{"formula": "TaN", "sg": "P6̄m2", "case": "hydrogen interstitial defect, energetically preferred site, H with 3 Ta and 6 N neighbors, referenced to H₂ gas", "xc": "r2SCAN", "remark": "not checked against measurements", "dissolution energy neglecting zero-point vibrations [eV]": 0.91, "dissolution energy including zero-point vibrational energy [eV]": 1.09}
{"formula": "Ta₂N", "sg": "P3̄1m", "case": "substitutional tin on the nitrogen site, lowest-energy inequivalent site", "xc": "r2SCAN", "remark": "not checked against measurements", "Sn impurity formation energy, referenced to bulk Sn and N₂ [eV]": 10.20}
{"formula": "NiSi", "sg": "Pnma", "case": "fluorine interstitial defect, lowest-energy site, F referenced to gas-phase F₂", "xc": "PBEsol on rescaled r2SCAN geometries", "remark": "not checked against measurements", "dissolution energy neglecting zero-point vibrations [eV]": 0.85, "energy of dissolution (r2SCAN ZPVE included) [eV]": 0.89}
{"formula": "WSi2", "sg": "I4/mmm", "case": "Au on W's site, rich limits set by the pure elements or spontaneous vacancies, ignoring other compounds", "xc": "PBEsol on r2SCAN geometries", "remark": "not checked against measurements; may not be converged with the cell's size", "Au impurity formation energy in the W-rich limit, referenced to bulk Au [eV]": 3.73, "Au impurity formation energy in the Si-rich limit, referenced to bulk Au [eV]": 2.39}
{"formula": "amorphous phase of ZrO₂", "case": "one N2 molecule, lowest-energy site in one cell, centered 2.19 Å from the nearest atom of the pristine glass, shortest contact N–O 2.28 Å", "xc": "PBE0-D3(BJ) on r2SCAN+rVV10 geometries", "remark": "not checked against measurements; a learned potential made the glass; for the intact gas, which may also react with the glass", "insertion energy (from the gas phase, negative when bound) [eV]": 1.38}
{"formula": "excess Ag atom in non-crystalline Na₂Si₂O₅", "case": "charge state -1, EF at midgap, averaged over the lowest-energy site of each cell", "xc": "HSE06 on r2SCAN geometries", "remark": "not checked against measurements; a learned potential made the glass", "dissolution energy with respect to a free Ag atom [eV]": 1.77}
{"formula": "Al3Sc", "sg": "Pm-3m", "case": "Ta on Sc's site, rich limits set by the pure elements or spontaneous vacancies, ignoring other compounds", "xc": "optB86b-vdW on r2SCAN geometries", "remark": "not checked against measurements", "Ta impurity formation energy in the Al-rich limit, referenced to bulk Ta [eV]": -0.71, "Ta impurity formation energy in the Sc-rich limit, referenced to bulk Ta [eV]": 1.21}
{"formula": "amorphous SiCN:H dielectric whose H atomic fraction is 39% (represented by Si₃₆N₂₂C₂₈H₅₄)", "case": "one CO molecule, lowest-energy site in one cell, centered 2.79 Å from the nearest atom of the pristine glass, shortest contact C–H 2.69 Å", "xc": "PBE0-D3(BJ) on r2SCAN+rVV10 geometries", "remark": "not checked against measurements; the glass is a bond-switching model; for the intact gas, which may also react with the glass", "insertion energy (from the gas phase, negative when bound) [eV]": -0.30}
{"formula": "Mo interstitial in hydrogenated amorphous silicon carbonitride (a-SiCN:H, 39 at.% H)", "case": "charge state 0, averaged over the lowest-energy site in each cell", "xc": "r2SCAN", "remark": "not checked against measurements; the glass is a bond-switching model", "heat of solution relative to bulk Mo [eV]": 2.85, "dissolution energy with respect to a free Mo atom [eV]": -2.76}
{"formula": "TiAlN₂", "sg": "I4₁/amd", "case": "substitutional ruthenium on the aluminum site, alloy with ordered site occupancies", "xc": "RPBE on r2SCAN geometries", "remark": "not checked against measurements", "dissolution energy of Ru with elemental bulk Ru and Al as reference states [eV]": 2.99}
{"formula": "hydrogenated amorphous SiC with 42 atomic percent hydrogen (simulated as Si₄₀C₄₄H₆₀)", "case": "one H2O molecule, most favorable site in one cell, center to nearest glass atom 2.94 Å before insertion, shortest contact after insertion 2.05 Å for H–H", "xc": "r2SCAN on r2SCAN+rVV10 geometries", "remark": "not checked against measurements; the glass is a bond-switching model", "insertion energy (from the gas phase, negative when bound) [eV]": -0.30}
{"formula": "extra ruthenium atom in organosilicate glass (SiCOH) in which every Si bears one methyl group", "case": "charge state +2, EF at midgap, averaged over the lowest-energy site of each cell", "xc": "HSE06 on r2SCAN geometries", "remark": "not checked against measurements; the glass is a bond-switching model", "dissolution energy with respect to a free Ru atom [eV]": 0.95}